First-principles data

Mg3NiO4 (space group Cmmm) by r²SCAN+U → energy offset ΔE to the next same-spin valence band 0.00 eV
Sr7Y6SeF30 (space group R-3) by r2SCAN meta-GGA → average Sr Bader charge 1.74 e, average Y Bader charge 2.36 e, average Se Bader charge -1.24 e, average F Bader charge -0.84 e
CrSi4O10 (space group P-1) by HSE06 hybrid DFT → theoretical band gap Eg 3.72 eV
BaMg2Ni (space group Cmcm) by r2SCAN meta-GGA → Ba-site Vzz 6.10 ×10²¹ V/m², EFG asymmetry parameter η at the Ba site 0.68, absolute value of eQV_zz/h at the barium nucleus 34.8 MHz, maximum barium nuclear quadrupole resonance (NQR) frequency 18.7 MHz, Mg-site Vzz 1.47 ×10²¹ V/m², EFG asymmetry parameter η at the Mg site 0.44
VPdPt (space group Imm2) by r2SCAN meta-GGA → average V Bader charge 1.24 e, average Pd Bader charge -0.42 e, average Pt Bader charge -0.82 e
CsNp2O7 (space group P2/m) by r2SCAN meta-GGA → E above hull 73 meV atom⁻¹, energy of cohesion 5.63 eV atom⁻¹, mass density 6.44 g/cm³, formation energy with SOC -2.751 eV atom⁻¹
Cu2InF8 (space group C2/m) by r2SCAN meta-GGA → mean Cu Bader volume 8.0 Å3, mean In Bader volume 11.2 Å3, mean F Bader volume 13.3 Å3
Lu3Ru2Hg (space group P4/mmm) by r2SCAN meta-GGA → optical dielectric constant (real part, 633 nm) -0.16, imaginary part of the dielectric constant at a wavelength of 633 nm 13
NiSn3 (space group P63/m) by r2SCAN meta-GGA → total DOS at the Fermi energy calculated with SOC 0.35 per eV per atom
Ba2Ag3ZnSb4 (space group P-4m2) by r²SCAN+rVV10 → average interband ε₂ between 800 and 2500 nm 8.9
Zr2NiAs (space group Amm2) by r2SCAN meta-GGA → average Zr Bader charge 1.42 e, average Ni Bader charge -1.24 e, average As Bader charge -1.59 e
Ca2Ir3Si (space group R-3m) by r2SCAN meta-GGA → total DOS at the Fermi energy calculated with SOC 0.80 per eV per atom, E_coh (SOC) 5.34 eV atom⁻¹
CaPt4B (space group P6/mmm) by r2SCAN meta-GGA → CIE L* 80, CIELAB a* 1, b* 6, CIE 1976 a,b chroma 6
BaZnBi2 (space group P4/nmm) by r²SCAN+rVV10 → average interband ε₂ between 800 and 2500 nm 4.6
SrCuSbTe3 (space group P21/m) by r²SCAN+rVV10 → absolute value of eQV_zz/h at the copper nucleus 13.4 MHz, maximum copper nuclear quadrupole resonance (NQR) frequency 6.73 MHz, Sb-site Vzz -6.23 ×10²¹ V/m², EFG asymmetry parameter η at the Sb site 0.43, absolute value of eQV_zz/h at the antimony nucleus 81.8 MHz, maximum antimony nuclear quadrupole resonance (NQR) frequency 23.7 MHz
InTi4Se8 (space group R-3m) by r²SCAN+rVV10 → volume 23.9 A^3/atom
LiV(HPO4)2 (space group P21212) by r²SCAN+U → E above hull 4 meV atom⁻¹, mass density 2.95 g/cm³
Ni2B (space group Fddd) by r2SCAN meta-GGA → unscreened Drude plasma frequency ħω_p 3.81 eV, lowest bare plasma energy over all polarisations 2.98 eV, lowest-energy plasmon 23.04 eV, −ε′/ε″ (633 nm) 0.15, αs (opaque sample) 38 %, T_vis of a 10 nm film 24 %
Zr5Ge3N (space group P63/mcm) by r2SCAN meta-GGA → ρλ product along the least favorable axis 34.9 ×10⁻¹⁶ Ω m²
CuInZrTe3 (space group P21/m) by r²SCAN shifted to the HSE06 gap+SOC → refractive index at 589 nm approximately along c* 4.36, n (E ∥ b, λ = 589 nm) 4.06, refractive index for 589 nm light polarised at an angle of 4° to the a-axis 4.26
Ba2CeUSe6 (space group P21/c) by r²SCAN+rVV10 → Fermi-level density of states 0.61 per eV per atom
RbNaAgSb (space group P21/m) by r²SCAN+rVV10 → volume 31.0 A^3/atom
CaRh6Sb3As (space group P-6m2) by r2SCAN meta-GGA → CIE L* 77, CIELAB a* -3, b* 2, CIE 1976 a,b chroma 3
Ti4GeC2Sb (space group P-6m2) by r2SCAN meta-GGA → average Ti Bader charge 1.52 e, average Ge Bader charge -1.04 e, average C Bader charge -2.07 e, average Sb Bader charge -0.90 e